Computed values

crystal	symmetry	functional	result	measured
SmCo(SeO3)2Cl	P-1	r2SCAN+U shifted to the HSE06 gap	refractive index at 589 nm (at 10° from b) 1.88; refractive index at 589 nm (nearly perpendicular to the bc plane) 1.90; refractive index at 589 nm (at 7° from c) 1.94	-
rhombohedral Pb2CaBr6	R-3m, No. 166	r2SCAN+rVV10 shifted to the HSE06 gap	refractive index at 589 nm (across c) 2.18; refractive index at 589 nm (along c) 2.12	-
orthorhombic Rb4P3	Cmcm, No. 63	r2SCAN+rVV10 shifted to the HSE06 gap	refractive index at 589 nm (along a) 1.83; refractive index at 589 nm (along b) 2.42; refractive index at 589 nm (along c) 3.47	-
triclinic C21H16N2	P-1, No. 2	r2SCAN+rVV10 shifted to the HSE06 gap	refractive index at 589 nm (at 12° from a) 1.74; refractive index at 589 nm (at 39° from b) 1.86; refractive index at 589 nm (at 31° from c) 1.95	-
trigonal P2TeO6F2	P-3, No. 147	r2SCAN+rVV10 shifted to the HSE06 gap	refractive index at 589 nm (across c) 1.83; refractive index at 589 nm (along c) 1.76	-
monoclinic WLaO4F	C2/m, No. 12	r2SCAN shifted to the HSE06 gap	refractive index at 589 nm (along b) 1.74; refractive index at 589 nm (nearly perpendicular to the bc plane) 1.79; refractive index at 589 nm (at 7° from c) 1.81	-
monoclinic PuU2Na3N6	C2/m, No. 12	r2SCAN shifted to the HSE06 gap	refractive index at 589 nm (at 37° from c) 2.30; refractive index at 589 nm (at 49° from a) 3.35; refractive index at 589 nm (along b) 3.63	-
monoclinic HoNaCl4	P2/c, No. 13	r2SCAN+rVV10 shifted to the HSE06 gap	refractive index at 589 nm (at 38° from a) 1.71; refractive index at 589 nm (along b) 1.73; refractive index at 589 nm (at 39° from c) 1.74	-
tetragonal VTe4	P4/mcc, No. 124	r2SCAN+rVV10 shifted to the HSE06 gap	refractive index at 589 nm (across c) 5.27; refractive index at 589 nm (along c) 3.90	-
TlBaVF6	P3m1	r2SCAN+U shifted to the HSE06 gap	refractive index at 589 nm (across c) 1.70; refractive index at 589 nm (along c) 1.67	-
BaAgF4	I4/mcm	r2SCAN shifted to the HSE06 gap	refractive index at 589 nm (across c) 1.60; refractive index at 589 nm (along c) 1.68	-
orthorhombic ZnCuCsTe2	Cmme, No. 67	r2SCAN+rVV10 shifted to the HSE06 gap	refractive index at 589 nm (along a) 2.65; refractive index at 589 nm (along b) 2.48; refractive index at 589 nm (along c) 2.68	-
orthorhombic ZnN6O14	Fdd2, No. 43	r2SCAN+rVV10 shifted to the HSE06 gap	refractive index at 589 nm (along a) 1.99; refractive index at 589 nm (along b) 1.80; refractive index at 589 nm (along c) 1.82	-
rhombohedral Bi2HgNa4	R-3m, No. 166	r2SCAN+rVV10 shifted to the HSE06 gap	refractive index at 589 nm (across c) 2.67; refractive index at 589 nm (along c) 6.77	-
orthorhombic C14H20CaO2	Fdd2, No. 43	r2SCAN+rVV10 shifted to the HSE06 gap	refractive index at 589 nm (along a) 1.67; refractive index at 589 nm (along b) 1.75; refractive index at 589 nm (along c) 1.73	-
orthorhombic Mn2Ba2O5	Pbam, No. 55	r2SCAN+U shifted to the HSE06 gap	refractive index at 589 nm (along a) 2.38; refractive index at 589 nm (along b) 2.39; refractive index at 589 nm (along c) 2.34	-
BaSiSe3	C2/m	r2SCAN+rVV10 shifted to the HSE06 gap	refractive index at 589 nm (at 30° from c) 2.41; refractive index at 589 nm (along b) 2.58; refractive index at 589 nm (at 33° from a) 2.59	-
orthorhombic LiB6C	Amm2, No. 38	r2SCAN shifted to the HSE06 gap	refractive index at 589 nm (along a) 2.97; refractive index at 589 nm (along b) 2.55; refractive index at 589 nm (along c) 2.65	-
CsTiP2S8	Cc	r2SCAN+rVV10 shifted to the HSE06 gap	refractive index at 589 nm (along b) 2.42; refractive index at 589 nm (along c) 2.49; refractive index at 589 nm (perpendicular to the bc plane) 2.58	-
rhombohedral MgAg3K3Br8	R-3m, No. 166	r2SCAN+rVV10 shifted to the HSE06 gap	refractive index at 589 nm (across c) 1.86; refractive index at 589 nm (along c) 1.83	-
3R-tungsten(IV) selenide	R3m, No. 160	r2SCAN shifted to the HSE06 gap+SOC	refractive index at 589 nm (across c) 4.45; refractive index at 589 nm (along c) 3.24	WSe2 (2H, P63/mmc): refractive index 4.35 (single crystal, in the basal plane, 298 K, long-wavelength limit, interference fringes); WSe2 (P63/mmc): refractive index 4.5 (at 589 nm, only one index listed)
Na2Al(OH)4Cl	P4/nmm	r2SCAN shifted to the HSE06 gap	refractive index at 589 nm (across c) 1.51; refractive index at 589 nm (along c) 1.53	-
orthorhombic NdSeO3Cl	Pnma, No. 62	r2SCAN shifted to the HSE06 gap	refractive index at 589 nm (along a) 1.94; refractive index at 589 nm (along b) 1.97; refractive index at 589 nm (along c) 1.94	-
tetragonal AcFrF4	P4/mmm, No. 123	r2SCAN shifted to the HSE06 gap	refractive index at 589 nm (across c) 1.56; refractive index at 589 nm (along c) 1.54	-
monoclinic C22H17P	P21, No. 4	r2SCAN+rVV10 shifted to the HSE06 gap	refractive index at 589 nm (at 10° from a) 1.85; refractive index at 589 nm (along b) 2.07; refractive index at 589 nm (nearly perpendicular to the ab plane) 2.66	-
Bi4MnSe7	Cm	r2SCAN+rVV10 shifted to the HSE06 gap	refractive index at 589 nm (at 29° from c) 4.48; refractive index at 589 nm (nearly perpendicular to the ac plane) 5.33; refractive index at 589 nm (at 15° from a) 5.34	-
TiSe2O5	C2/c	r2SCAN+U+rVV10 shifted to the HSE06 gap	refractive index at 589 nm (along b) 2.18; refractive index at 589 nm (at 5° from c) 2.61; refractive index at 589 nm (nearly perpendicular to the bc plane) 2.83	-
KNaSc2Cl8	P2/m	r2SCAN+rVV10 shifted to the HSE06 gap	refractive index at 589 nm (at 33° from a) 1.71; refractive index at 589 nm (along b) 1.78; refractive index at 589 nm (at 35° from c) 1.83	-
monoclinic RuBi2O5	P21/c, No. 14	r2SCAN shifted to the HSE06 gap	refractive index at 589 nm (along b) 2.66; refractive index at 589 nm (perpendicular to the ab plane) 2.76; refractive index at 589 nm (along a) 3.47	-
triclinic C18H20N8O2Pt	P-1, No. 2	r2SCAN+rVV10 shifted to the HSE06 gap	refractive index at 589 nm (at 26° from a) 1.64; refractive index at 589 nm (at 4° from b) 1.84; refractive index at 589 nm (at 29° from c) 1.93	-
trigonal Pt2AgS3	P-3m1, No. 164	r2SCAN shifted to the HSE06 gap	refractive index at 589 nm (across c) 3.34; refractive index at 589 nm (along c) 3.67	-
CdAt	P-3m1	r2SCAN+rVV10 shifted to the HSE06 gap	refractive index at 589 nm (across c) 2.73; refractive index at 589 nm (along c) 3.13	-